Relaxed structures from a DFT study of a Si dangling bond (backed by three C) near the interface of SiO2 on 4H-SiC(1-100)

They can include metastable forms and reference structures, such as a clean host or a free molecule. Learned potentials proposed many of the starting structures, and made any amorphous part.

A reaction's end (C80FH4O69Si112, net moment 1 μB), relaxed in r2SCAN:
266
Lattice="12.3112 0 0 0 10.0772 0 -0.1149 0.7693 25.09" pbc="T T T"
Si 7.63 5.17 0.186
Si 4.535 5.281 0.172
C 7.767 7.075 0.204
C 1.496 7.186 0.238
C 4.611 7.195 0.155
H 3.042 10.033 0.175
Si 1.486 5.296 0.313
Si 10.756 5.147 0.35
C 10.748 7.039 0.372
Si 6.102 2.696 1.138
Si 3.033 2.787 1.123
C 9.159 4.545 1.13
C 6.082 4.58 1.054
Si 3.062 7.766 1.129
Si 6.169 7.776 1.053
Si 9.191 2.701 1.227
Si 12.302 2.655 1.16
C -0.004 4.541 1.177
C 3.041 4.68 1.185
Si 9.22 7.763 1.198
Si 12.287 7.764 1.183
C 3.049 9.635 1.199
C 12.241 9.643 1.193
C 6.173 9.66 1.16
C 9.199 9.658 1.179
Si 1.505 0.199 2.042
Si 4.599 0.208 2.022
C 1.534 2.092 2.033
C 4.558 2.106 2.006
Si 7.671 0.194 2.089
Si 10.729 0.191 2.095
C 7.639 2.091 2.069
C 10.749 2.086 2.074
Si 6.116 5.222 2.875
Si 9.186 5.217 2.916
Si 12.289 5.206 2.95
Si 3.051 5.255 2.948
C 3.059 7.143 2.919
C 6.154 7.121 2.854
C 9.213 7.113 2.949
C 12.292 7.107 2.944
Si 1.519 2.711 3.818
Si 4.576 2.715 3.799
Si 7.657 2.71 3.83
Si 10.747 2.708 3.836
C 1.517 4.601 3.844
C 4.591 4.605 3.808
C 7.65 4.599 3.803
C 10.733 4.596 3.819
Si 7.669 7.74 3.812
Si 10.753 7.737 3.837
Si 1.519 7.752 3.825
Si 4.609 7.757 3.783
C 1.505 9.64 3.823
C 4.601 9.646 3.806
C 7.673 9.629 3.847
C 10.741 9.626 3.854
Si 3.053 0.189 4.7
Si 6.129 0.191 4.709
Si 9.208 0.186 4.734
Si 12.285 0.189 4.723
C 3.049 2.085 4.703
C 6.117 2.085 4.694
C 9.205 2.084 4.72
C 12.287 2.087 4.713
Si 1.509 5.231 5.618
Si 4.592 5.232 5.585
Si 7.662 5.23 5.587
Si 10.74 5.23 5.598
C 1.515 7.125 5.61
C 4.602 7.128 5.574
C 7.671 7.123 5.591
C 10.75 7.12 5.612
Si 3.046 2.71 6.475
Si 6.127 2.708 6.463
Si 9.212 2.71 6.494
Si 12.279 2.711 6.487
C 3.056 4.6 6.499
C 6.123 4.596 6.469
C 9.207 4.599 6.486
C 12.271 4.601 6.501
Si -0.028 7.747 6.505
Si 3.062 7.746 6.484
Si 6.137 7.749 6.475
Si 9.21 7.748 6.492
C -0.028 9.635 6.499
C 3.05 9.635 6.482
C 6.134 9.637 6.483
C 9.216 9.636 6.506
C 4.591 2.082 7.334
C 1.499 2.084 7.363
C 7.667 2.084 7.359
C 10.752 2.093 7.401
Si 1.509 10.267 7.377
Si 4.591 10.264 7.358
Si 7.674 10.267 7.374
Si 10.753 10.27 7.399
Si 6.124 5.229 8.238
C 6.146 7.121 8.248
Si 3.056 5.227 8.286
Si 9.211 5.233 8.267
Si 12.264 5.23 8.286
C -0.036 7.123 8.292
C 3.064 7.122 8.274
C 9.213 7.126 8.272
Si 1.489 2.702 9.133
Si 4.595 2.708 9.088
Si 7.667 2.711 9.127
C 7.658 4.599 9.104
Si 4.624 7.735 9.148
C 4.598 9.62 9.127
C 7.683 9.637 9.148
Si 10.754 2.718 9.192
C 1.491 4.592 9.155
C 4.611 4.597 9.175
C 10.729 4.609 9.217
Si 1.516 7.748 9.158
Si 7.677 7.752 9.156
Si 10.733 7.753 9.189
C 1.502 9.634 9.158
C 10.758 9.642 9.18
C 3.054 2.05 9.921
C 6.114 2.073 9.967
C 9.198 2.083 10.029
Si 3.062 10.232 10.013
Si 6.13 10.267 9.998
C -0.013 2.103 10.116
Si -0.021 10.275 10.09
Si 9.219 10.276 10.052
Si 1.484 5.24 10.924
Si 7.651 5.239 10.851
C 1.52 7.13 10.937
C 4.665 7.116 10.937
C 7.682 7.136 10.943
Si 4.646 5.223 10.989
Si 10.722 5.262 11.026
C 10.713 7.155 11
Si 3.035 2.705 11.618
Si 6.067 2.68 11.717
Si 9.215 2.689 11.801
C 3.033 4.592 11.753
C 9.123 4.565 11.783
Si 3.11 7.698 11.784
Si -0.027 7.769 11.816
Si 6.175 7.8 11.841
C 3.067 9.567 11.798
C 6.145 9.673 11.767
C 9.223 9.697 11.844
Si -0.013 2.759 11.936
C 6.211 4.553 11.869
C -0.043 4.654 11.935
Si 9.178 7.82 11.883
C -0.019 9.631 11.889
C 4.519 2.1 12.595
C 7.606 2.113 12.637
Si 4.59 10.286 12.643
C 1.614 2.051 12.657
C 10.736 2.091 12.726
Si 1.566 10.224 12.699
Si 7.651 10.322 12.678
Si 10.763 10.295 12.802
O 8.7 4.94 13.159
O 3.282 6.927 13.239
O 12.247 7.111 13.318
Si 7.152 4.466 13.529
Si 2.989 5.336 13.462
O 6.384 7.49 13.47
O 8.972 7.565 13.516
Si 0.082 5.513 13.624
H 10.67 2.48 13.753
O 7.316 2.835 13.899
O 2.125 2.521 13.959
Si 3.767 2.773 14.136
O 1.562 5.246 14.204
O 1.721 9.718 14.228
O 7.604 9.721 14.196
O 4.008 4.401 14.33
Si 7.655 8.09 14.351
O 10.818 9.832 14.373
O 11.375 5.104 14.804
O 6.657 5.108 14.888
H 7.856 2.316 15.427
O 4.217 2.072 15.494
O 2.779 7.738 15.745
Si 1.747 8.996 15.673
O 7.647 7.805 15.94
Si 11.179 9.411 15.904
O 0.223 8.51 15.957
F 8.205 2.176 16.291
O 11.062 3.084 16.42
Si 11.331 4.676 16.365
Si 6.098 5.167 16.405
O 5.062 6.415 16.44
O 9.945 8.674 16.605
O 11.531 0.604 16.818
Si 3.978 7.53 16.831
O 2.265 10.096 16.759
Si 4.189 2.837 16.926
O 5.469 3.793 16.974
O 2.938 3.853 17.073
O 0.441 4.937 17.142
O 10.102 5.423 17.081
O 4.612 9.03 17.092
O 7.389 5.298 17.312
Si 8.501 8.344 17.255
Si 11.694 2.033 17.47
O 0.932 2.424 17.743
Si 3.575 10.149 17.728
Si 1.525 3.93 17.838
O 4.155 1.573 17.944
Si 8.792 5.523 18.026
O 7.752 9.613 17.978
O 3.254 7.099 18.221
O 8.698 7.137 18.355
O 11.011 2.16 18.923
O 8.89 4.364 19.171
O 3.18 9.589 19.198
O 1.821 4.351 19.37
Si 8.013 10.203 19.499
Si 3.335 8.01 19.563
O 9.59 9.792 19.612
O 7.884 1.781 19.798
O 4.819 7.773 20.149
Si 8.557 3.24 20.325
O 11.697 8.159 20.341
Si 11.278 2.165 20.523
O 2.089 7.597 20.48
O 7.016 9.316 20.486
Si 10.675 9.378 20.732
Si 1.208 4.343 20.865
O 11.543 0.644 21.029
O 0.204 3.083 20.999
O 9.905 2.786 21.11
O 0.385 5.736 21.063
Si 0.609 7.343 21.07
Si 6.114 8.065 21.069
O 6.936 6.671 21.237
O 7.782 4.172 21.449
O 2.437 4.146 21.94
O 9.683 8.982 21.94
Si 7.803 5.644 22.161
O 9.243 6.429 22.351
O 5.493 8.332 22.534
O 0.615 7.901 22.576
Si 9.379 7.897 23.064
O 2.938 8.964 23.114
Si 2.744 4.509 23.487
Si 1.407 8.794 23.643
Si 4.476 8.928 23.613
O 7.313 5.472 23.714
O 0.773 10.309 23.686
O 4.968 10.494 23.738
O 4.096 5.42 23.753
O 7.649 0.903 23.859
O 10.498 0.875 23.889
O 1.46 5.424 23.905
O 8.003 8.249 23.902
H 10.699 5.496 24.031
O 10.655 8.131 24.046
Si 11.987 1.042 24.564
Si 6.173 1.12 24.554
Si 9.073 1.21 24.599
O 2.861 3.264 24.566
O 5.961 2.73 24.748
O -0.089 2.661 24.769
O 9.084 2.832 24.815

A reaction's end (C80FH4O69Si112, net moment 1 μB), relaxed in r2SCAN:
266
Lattice="12.3112 0 0 0 10.0772 0 -0.1149 0.7693 25.09" pbc="T T T"
C 4.609 7.196 0.15
Si 7.628 5.17 0.184
Si 4.533 5.282 0.168
C 7.764 7.075 0.199
C 1.494 7.187 0.232
H 3.039 10.036 0.169
Si 10.754 5.148 0.346
Si 1.484 5.297 0.307
C 10.746 7.04 0.367
C 6.079 4.581 1.049
Si 6.166 7.778 1.05
Si 6.1 2.697 1.133
Si 3.031 2.788 1.119
C 9.157 4.546 1.125
Si 3.06 7.768 1.125
Si 9.189 2.702 1.222
Si 12.299 2.656 1.155
C -0.006 4.542 1.17
C 3.039 4.681 1.179
Si 9.217 7.764 1.193
Si 12.285 7.766 1.178
C 3.047 9.636 1.193
C 12.239 9.644 1.188
C 6.171 9.661 1.155
C 9.196 9.659 1.174
Si 1.503 0.201 2.038
Si 4.596 0.209 2.018
C 1.532 2.093 2.027
C 4.555 2.108 2.001
Si 7.668 0.196 2.085
Si 10.727 0.192 2.091
C 7.637 2.092 2.064
C 10.747 2.087 2.068
C 6.151 7.123 2.849
Si 6.113 5.223 2.872
Si 9.184 5.218 2.912
Si 12.286 5.207 2.945
Si 3.049 5.257 2.943
C 3.057 7.145 2.914
C 9.21 7.115 2.944
C 12.289 7.108 2.938
Si 1.516 2.713 3.813
Si 4.574 2.716 3.795
Si 7.654 2.712 3.825
Si 10.744 2.71 3.831
C 1.514 4.603 3.838
C 4.588 4.607 3.802
C 7.647 4.601 3.798
C 10.73 4.598 3.813
Si 7.666 7.742 3.808
Si 10.75 7.739 3.832
Si 1.516 7.754 3.82
Si 4.606 7.759 3.78
C 1.503 9.642 3.818
C 4.598 9.648 3.8
C 7.671 9.631 3.842
C 10.738 9.628 3.849
Si 3.05 0.191 4.696
Si 6.126 0.194 4.705
Si 9.205 0.189 4.73
Si 12.282 0.191 4.719
C 3.046 2.088 4.697
C 6.114 2.087 4.689
C 9.202 2.086 4.714
C 12.284 2.089 4.707
Si 1.506 5.233 5.613
Si 4.589 5.234 5.58
Si 7.659 5.233 5.583
Si 10.737 5.232 5.594
C 1.512 7.128 5.604
C 4.598 7.131 5.569
C 7.668 7.125 5.586
C 10.746 7.123 5.606
Si 3.042 2.713 6.47
Si 6.124 2.711 6.458
Si 9.208 2.713 6.489
Si 12.276 2.714 6.482
C 3.052 4.603 6.492
C 6.12 4.599 6.463
C 9.204 4.602 6.479
C 12.268 4.604 6.495
Si 3.059 7.749 6.48
Si 12.28 7.75 6.5
Si 6.133 7.752 6.471
Si 9.207 7.75 6.488
C 3.047 9.638 6.477
C 6.131 9.639 6.478
C 9.212 9.639 6.501
C 12.28 9.638 6.494
C 4.587 2.085 7.327
C 1.496 2.088 7.357
C 7.663 2.087 7.353
C 10.749 2.096 7.395
Si 1.505 10.27 7.373
Si 4.589 10.267 7.354
Si 7.671 10.271 7.37
Si 10.75 10.274 7.395
Si 6.121 5.232 8.233
C 6.142 7.124 8.242
Si 3.052 5.23 8.281
Si 9.207 5.236 8.262
Si 12.26 5.233 8.28
C -0.039 7.127 8.286
C 3.06 7.125 8.268
C 9.209 7.129 8.266
Si 1.485 2.705 9.129
Si 4.592 2.712 9.082
Si 7.662 2.715 9.123
C 1.487 4.596 9.149
C 7.654 4.603 9.098
Si 4.62 7.739 9.143
C 4.595 9.624 9.123
C 7.679 9.641 9.143
Si 10.749 2.721 9.186
C 4.606 4.602 9.167
C 10.726 4.613 9.21
Si 1.512 7.751 9.153
Si 7.674 7.756 9.151
Si 10.729 7.756 9.183
C 1.499 9.638 9.153
C 10.754 9.645 9.175
C 3.05 2.055 9.915
C 6.108 2.078 9.961
C 9.195 2.087 10.023
Si 3.059 10.236 10.009
Si 6.127 10.273 9.997
Si 9.214 10.281 10.049
C -0.017 2.106 10.109
Si -0.025 10.279 10.085
Si 7.646 5.243 10.846
Si 1.48 5.244 10.919
C 1.515 7.135 10.932
C 4.662 7.122 10.931
C 7.679 7.141 10.937
Si 4.646 5.228 10.983
Si 10.716 5.265 11.019
C 10.71 7.158 10.992
Si 3.034 2.711 11.612
Si 6.067 2.687 11.714
C 3.03 4.598 11.746
Si 9.207 2.693 11.797
C 9.119 4.57 11.777
Si 3.106 7.703 11.778
Si -0.032 7.772 11.812
Si 6.172 7.806 11.835
C 3.064 9.573 11.794
C 6.143 9.679 11.766
C 9.218 9.701 11.841
Si -0.018 2.762 11.929
C 6.206 4.56 11.858
C -0.048 4.657 11.929
Si 9.175 7.824 11.875
C -0.022 9.634 11.885
C 1.61 2.059 12.648
C 4.515 2.107 12.591
C 7.602 2.123 12.632
Si 4.588 10.294 12.64
C 10.732 2.094 12.72
Si 1.564 10.233 12.691
Si 7.647 10.336 12.683
Si 10.758 10.298 12.794
O 8.696 4.955 13.149
O 3.276 6.933 13.233
O 12.234 7.113 13.315
Si 7.152 4.457 13.527
Si 2.985 5.341 13.455
O 6.383 7.495 13.465
O 8.977 7.563 13.509
Si 0.076 5.514 13.617
H 10.661 2.486 13.744
O 2.119 2.533 13.948
O 7.306 2.846 13.88
Si 3.763 2.781 14.133
O 1.557 5.255 14.199
O 1.717 9.741 14.226
O 7.612 9.716 14.195
O 4.003 4.411 14.326
Si 7.658 8.088 14.335
O 10.815 9.826 14.367
O 11.371 5.094 14.8
O 6.647 5.131 14.871
O 4.191 2.084 15.498
O 2.806 7.772 15.73
Si 1.76 9.017 15.666
O 7.66 7.81 15.933
Si 11.191 9.408 15.891
O 0.239 8.52 15.957
O 11.008 3.092 16.446
Si 11.319 4.68 16.363
Si 6.096 5.189 16.387
O 5.099 6.47 16.437
F 6.823 1.528 16.566
O 9.968 8.659 16.611
O 11.507 0.612 16.804
Si 3.997 7.566 16.824
O 2.261 10.111 16.765
Si 4.187 2.854 16.923
H 7.098 0.717 16.953
O 5.426 3.856 16.987
O 2.918 3.858 17.058
O 0.426 4.934 17.14
O 10.104 5.447 17.084
O 4.621 9.07 17.106
Si 8.526 8.317 17.241
O 7.404 5.284 17.286
Si 11.68 2.035 17.471
O 0.913 2.428 17.735
Si 3.568 10.179 17.737
Si 1.517 3.931 17.83
O 4.127 1.606 17.963
Si 8.788 5.518 18.023
O 7.778 9.624 17.958
O 3.257 7.122 18.203
O 8.682 7.133 18.363
O 11 2.14 18.929
O 8.889 4.35 19.161
O 3.174 9.601 19.205
O 1.813 4.347 19.364
Si 8.03 10.191 19.52
Si 3.331 8.019 19.553
O 9.598 9.763 19.601
O 7.9 1.765 19.8
O 4.816 7.775 20.139
Si 8.564 3.237 20.329
O 11.699 8.146 20.338
Si 11.28 2.157 20.526
O 2.09 7.589 20.468
O 7.02 9.296 20.468
Si 10.682 9.363 20.734
Si 1.21 4.336 20.862
O 0.207 3.074 20.996
O 11.54 10.712 21.029
O 9.91 2.783 21.114
O 0.386 5.728 21.065
Si 0.614 7.334 21.068
Si 6.106 8.052 21.065
O 6.928 6.66 21.232
O 7.784 4.168 21.445
O 2.439 4.142 21.936
O 9.677 8.978 21.933
Si 7.801 5.64 22.16
O 9.238 6.428 22.341
O 5.491 8.334 22.527
O 0.618 7.901 22.569
Si 9.375 7.894 23.061
O 2.937 8.966 23.107
Si 2.744 4.509 23.483
Si 1.406 8.795 23.64
Si 4.474 8.929 23.609
O 4.096 5.421 23.747
O 7.312 5.47 23.711
O 0.77 10.309 23.679
O 4.969 10.495 23.731
O 7.648 0.904 23.853
O 10.496 0.875 23.883
O 1.46 5.425 23.898
O 7.998 8.246 23.895
H 10.695 5.498 24.026
O 10.652 8.13 24.038
Si 11.985 1.042 24.56
Si 6.172 1.121 24.55
Si 9.072 1.211 24.596
O 2.86 3.264 24.561
O 5.96 2.731 24.743
O -0.091 2.662 24.762
O 9.081 2.833 24.809

A reaction's end (C80FH4O69Si112, net moment 1 μB), relaxed in r2SCAN:
266
Lattice="12.3112 0 0 0 10.0772 0 -0.1149 0.7693 25.09" pbc="T T T"
Si 7.63 5.165 0.185
Si 4.536 5.277 0.172
C 7.767 7.07 0.204
C 1.497 7.182 0.238
C 4.612 7.191 0.154
H 3.042 10.029 0.174
Si 10.756 5.143 0.349
Si 1.486 5.292 0.313
C 10.748 7.035 0.371
Si 6.103 2.691 1.138
Si 3.034 2.782 1.123
C 9.16 4.54 1.128
C 6.082 4.575 1.053
Si 3.063 7.762 1.129
Si 6.169 7.771 1.054
Si 9.191 2.696 1.226
Si 12.302 2.65 1.159
C -0.004 4.536 1.175
C 3.042 4.676 1.184
Si 9.22 7.758 1.198
Si 12.288 7.76 1.183
C 3.05 9.63 1.198
C 12.241 9.638 1.193
C 6.174 9.655 1.16
C 9.199 9.653 1.179
Si 1.505 0.194 2.042
Si 4.599 0.203 2.022
C 1.535 2.087 2.032
C 4.558 2.101 2.006
Si 7.671 0.189 2.089
Si 10.73 0.186 2.096
C 7.64 2.086 2.069
C 10.749 2.081 2.073
Si 3.051 5.25 2.948
Si 6.116 5.217 2.875
Si 9.187 5.212 2.915
Si 12.289 5.201 2.949
C 3.06 7.138 2.919
C 6.154 7.116 2.854
C 9.213 7.108 2.949
C 12.292 7.102 2.943
Si 1.519 2.706 3.817
Si 4.577 2.709 3.799
Si 7.657 2.705 3.829
Si 10.747 2.703 3.835
C 1.517 4.596 3.842
C 4.591 4.6 3.806
C 7.65 4.593 3.802
C 10.733 4.59 3.817
Si 1.519 7.747 3.824
Si 7.669 7.735 3.812
Si 10.753 7.732 3.837
Si 4.609 7.752 3.783
C 1.505 9.635 3.822
C 4.601 9.64 3.805
C 7.674 9.623 3.847
C 10.741 9.621 3.854
Si 3.053 0.184 4.699
Si 6.129 0.186 4.709
Si 9.208 0.181 4.735
Si 12.285 0.184 4.723
C 3.049 2.08 4.702
C 6.117 2.08 4.693
C 9.205 2.079 4.719
C 12.287 2.081 4.712
Si 1.509 5.225 5.617
Si 4.593 5.226 5.584
Si 7.663 5.225 5.587
Si 10.74 5.224 5.598
C 1.515 7.12 5.609
C 4.602 7.123 5.573
C 7.671 7.117 5.59
C 10.75 7.115 5.61
Si 3.046 2.704 6.474
Si 6.127 2.703 6.462
Si 9.211 2.704 6.494
Si 12.279 2.706 6.487
C 3.056 4.595 6.497
C 6.124 4.591 6.467
C 9.207 4.594 6.484
C 12.271 4.595 6.5
Si -0.028 7.741 6.504
Si 3.062 7.741 6.483
Si 6.137 7.744 6.475
Si 9.211 7.742 6.492
C -0.028 9.629 6.499
C 3.05 9.63 6.481
C 6.134 9.631 6.482
C 9.215 9.63 6.506
C 4.591 2.076 7.331
C 1.5 2.079 7.362
C 7.666 2.079 7.358
C 10.752 2.087 7.4
Si 1.509 10.261 7.377
Si 4.592 10.258 7.357
Si 7.673 10.262 7.375
Si 10.753 10.265 7.398
Si 6.125 5.222 8.237
C 6.146 7.115 8.246
Si 3.056 5.221 8.284
Si 9.21 5.226 8.266
Si 12.264 5.224 8.285
C -0.035 7.117 8.291
C 3.064 7.116 8.272
C 9.213 7.12 8.27
Si 1.489 2.696 9.133
Si 4.595 2.703 9.085
Si 7.666 2.705 9.127
C 7.658 4.593 9.103
Si 4.624 7.729 9.146
C 4.598 9.614 9.126
C 7.682 9.631 9.15
Si 10.753 2.712 9.191
C 1.491 4.587 9.154
C 4.61 4.591 9.171
C 10.729 4.604 9.215
Si 1.516 7.74 9.157
Si 7.678 7.745 9.155
Si 10.733 7.747 9.188
C 1.503 9.628 9.159
C 10.758 9.636 9.178
C 3.054 2.046 9.92
C 6.112 2.068 9.966
C 9.198 2.078 10.028
Si 3.061 10.226 10.01
Si 6.131 10.261 9.998
C -0.013 2.096 10.114
Si -0.023 10.269 10.089
Si 9.219 10.271 10.053
Si 1.485 5.232 10.923
Si 7.649 5.232 10.851
C 1.522 7.124 10.937
C 4.667 7.109 10.934
C 7.684 7.13 10.94
Si 4.649 5.216 10.986
Si 10.72 5.256 11.025
C 10.715 7.148 10.997
Si 3.036 2.696 11.62
Si 6.072 2.673 11.721
Si 9.212 2.683 11.802
C 3.036 4.582 11.75
C 9.123 4.559 11.782
Si 3.113 7.691 11.783
Si -0.027 7.762 11.815
Si 6.178 7.793 11.838
C 3.077 9.566 11.801
C 6.135 9.671 11.773
C 9.222 9.69 11.842
Si -0.014 2.752 11.935
C 6.208 4.546 11.865
C -0.044 4.647 11.934
Si 9.179 7.813 11.882
C -0.019 9.624 11.884
C 4.518 2.074 12.6
C 7.606 2.112 12.639
Si 4.591 10.279 12.621
C 1.612 2.045 12.656
C 10.736 2.084 12.724
Si 1.565 10.218 12.696
Si 7.652 10.324 12.684
Si 10.763 10.287 12.799
O 8.698 4.939 13.156
O 3.281 6.919 13.236
O 12.245 7.103 13.318
Si 7.155 4.446 13.533
Si 2.991 5.328 13.458
O 6.398 7.478 13.461
O 8.984 7.555 13.514
Si 0.082 5.505 13.622
H 10.667 2.475 13.75
O 7.307 2.83 13.891
O 2.123 2.514 13.958
Si 3.766 2.765 14.139
F 4.617 9.76 14.13
O 1.564 5.238 14.201
O 1.699 9.708 14.223
O 7.623 9.71 14.195
O 4.01 4.394 14.324
Si 7.662 8.081 14.343
O 10.824 9.82 14.37
O 11.378 5.091 14.805
O 6.648 5.114 14.878
O 4.203 2.083 15.507
O 2.789 7.734 15.749
Si 1.761 8.994 15.669
O 7.654 7.8 15.936
Si 11.189 9.404 15.901
O 0.236 8.512 15.973
Si 11.333 4.683 16.371
Si 6.107 5.161 16.398
O 11.026 3.094 16.451
O 5.075 6.41 16.46
H 8.23 2.194 16.577
O 9.954 8.67 16.608
O 2.28 10.099 16.749
O 11.517 0.613 16.806
Si 3.986 7.527 16.837
Si 4.195 2.841 16.936
O 5.486 3.786 16.981
O 2.954 3.867 17.096
O 0.448 4.935 17.137
O 10.12 5.45 17.093
O 4.622 9.022 17.118
Si 8.505 8.345 17.246
O 7.417 5.273 17.288
Si 11.7 2.034 17.473
O 0.938 2.426 17.716
Si 3.582 10.148 17.729
Si 1.531 3.932 17.838
O 4.163 1.573 17.951
Si 8.8 5.532 18.027
O 7.77 9.631 17.962
O 3.25 7.094 18.223
O 8.681 7.142 18.357
O 11.033 2.148 18.933
O 8.9 4.364 19.166
O 3.167 9.589 19.197
O 1.805 4.34 19.375
Si 8.018 10.201 19.497
Si 3.329 8.01 19.561
O 9.593 9.791 19.614
O 7.889 1.784 19.785
O 4.813 7.777 20.149
Si 8.562 3.243 20.324
O 11.693 8.152 20.346
Si 11.283 2.157 20.535
O 2.085 7.593 20.48
O 7.016 9.313 20.473
Si 10.674 9.372 20.738
Si 1.204 4.338 20.874
O 0.203 3.077 21.02
O 11.542 10.714 21.042
O 9.906 2.781 21.109
O 0.382 5.731 21.07
Si 0.608 7.338 21.073
Si 6.11 8.065 21.065
O 6.934 6.671 21.233
O 7.783 4.173 21.442
O 2.44 4.144 21.941
O 9.675 8.979 21.94
Si 7.801 5.645 22.16
O 9.241 6.426 22.348
O 5.496 8.336 22.531
O 0.614 7.899 22.578
Si 9.376 7.893 23.066
O 2.938 8.959 23.112
Si 2.747 4.506 23.488
Si 1.408 8.79 23.644
Si 4.477 8.925 23.613
O 7.311 5.47 23.711
O 0.775 10.306 23.686
O 4.967 10.492 23.739
O 4.098 5.416 23.752
O 7.649 0.898 23.858
O 10.498 0.87 23.889
O 1.462 5.42 23.904
O 8 8.244 23.903
H 10.699 5.493 24.03
O 10.653 8.127 24.044
Si 11.987 1.038 24.564
Si 6.173 1.116 24.554
Si 9.074 1.205 24.599
O 2.862 3.259 24.566
O 5.962 2.726 24.748
O -0.089 2.657 24.768
O 9.084 2.827 24.814
